N on O's site in amorphous InGaZnO4 of low density (5.53 g/cm³), at an O site originally bonded to Ga at 1.81 Å, Ga at 1.90 Å, In at 2.14 Å by HSE06 (relaxed in HSE06) (remark: a learned potential made the glass; not checked against measurements, and a related check on crystals missed; one site in one model) → O-vacancy filling reaction energy vs. ½N<sub>2</sub> (q<sub>empty</sub> = 0, q<sub>filled</sub> = -1, E<sub>F</sub> at CBM, favorable below zero) 0.71 eV, O-vacancy filling reaction energy vs. ½N<sub>2</sub> (q<sub>empty</sub> = +2, q<sub>filled</sub> = -1, E<sub>F</sub> at CBM, favorable below zero) 0.94 eV
monoclinic hafnia, interstitial Au (Au<sub>i</sub>) by r2SCAN with HSE06 band edges (remark: a lower state may be missing; spin-orbit coupling matters here, and is left out; less sure for a partly filled d or f shell; the carriers may be the host's own; the host's gap may be too narrow) → (−/+) charge transition level above the VBM 3.67 eV, (−/+) charge transition level below the CBM 2.01 eV
α-cristobalite SiO<sub>2</sub>(101) at a coverage of 4.9 NH<sub>2</sub> nm⁻², band of the rock of CH3 bonded to C (mixed with the C-C stretch of CH3 bonded to C; the 3rd highest in wavenumber of 4 such; 2 modes per cell) at the reacting site after the step N-H* + Hf(NEtMe)4 → N-Hf(NEtMe)3* + HNEtMe, supercell cross-section 1.6 nm² by rev-vdW-DF2 (remark: such values missed their lab check in r2SCAN+rVV10; one of several forms of this termination; the product may have lower forms) → intensity-weighted mean harmonic frequency 861 cm⁻¹